* Sc3AlN4 (space group C2/m), (010) surface plane, 7.7 Å film: PBEsol ionisation energy 3.49 eV
* Al (space group Fm-3m), (311) surface, 6.1 Å film: WC electronic DOS in a window of about ±0.2 eV centered on the Fermi energy 0.364 states/eV per atom
* GeSi5N8 (space group I-4), C substituting for N (next to 1 Ge and 2 Si), 1 in 16: HSE06@PBE calculated energy gap between occupied and unoccupied states 2.271 eV, total spin moment per cell 1 μ_B, largest atomic spin magnetic moment 0.228 μ_B
* Pb2ZrTiO6 (PZT 50/50) (space group P4mm), N_O defect (next to 1 Ti), 8.33% N: PBEsol total spin moment per cell 0.937 μ_B, largest atomic spin magnetic moment 0.413 μ_B
* Mn3NiTe4 (space group P2/m): PBE electronic DOS in a window of about ±0.4 eV centered on the Fermi energy 0.688 states/eV per atom, spin polarisation of the electronic states near the Fermi level -6.28 %, largest atomic spin magnetic moment 3.809 μ_B
* Cu3Sn, (0001) film, about 9 Å thick: LDA work function φ 4.86 eV
* Ruddlesden-Popper barium orthoplumbate (space group I4/mmm), (001) surface plane, 13.3 Å film: HSE06@PBE (remark: doubtful: the step to a band edge, which was taken from another method's bands, may not hold here) ionisation energy 5.09 eV
* Si3GeSn2 (space group P3m1), (11-20) surface plane, 8.3 Å film, hydrogen-capped: SevenNet-0 (machine-learned potential) γ (relative to bulk and molecular H2) 0.112 J m⁻²